{"formula": "Nb_4/ML-WS2 (ML = monolayer)", "case": "lowest flat-lying form", "xc": "r²SCAN+rVV10", "r_min(Nb-Nb) within the cluster [angstrom]": 2.27, "shortest distance to a surface S atom [angstrom]": 2.40, "q_B(cluster) [e]": 1.61, "m_s of the cluster (Hirshfeld, net) [μ_B]": 1.2, "cluster–substrate binding energy excluding the relaxation of the detached cluster (positive = bound) [eV]": 4.10}
{"formula": "a 3-atom Nb cluster on bare C54-TiSi2(001)", "case": "lowest form found, including any reaction with the surface", "xc": "r²SCAN+rVV10", "remark": "may include a change of the surface itself; it reacts with the surface, and a lower structure may well be missing; the thin slab distorts; the surface is metastable, as it has a lower form", "r_min(Nb-Nb) within the cluster [angstrom]": 3.31, "shortest distance to a surface Si atom [angstrom]": 2.41, "q_B(cluster) [e]": 1.82, "m_s of the cluster (Hirshfeld, net) [μ_B]": 0.0, "cluster–substrate binding energy excluding the relaxation of the detached cluster (positive = bound) [eV]": 18.89}
{"formula": "a 6-atom Nb cluster on hydroxylated monoclinic HfO2(-111), with 2.3 terminal OH and 2.3 bridging OH per nm²", "case": "lowest heaped or upright form", "xc": "r²SCAN+rVV10", "remark": "the program warned about an electronic state", "r_min(Nb-Nb) within the cluster [angstrom]": 2.22, "shortest distance to a surface O atom [angstrom]": 2.07, "q_B(cluster) [e]": 1.21, "m_s of the cluster (Hirshfeld, net) [μ_B]": 0.0, "cluster–substrate binding energy excluding the relaxation of the detached cluster (positive = bound) [eV]": 7.03}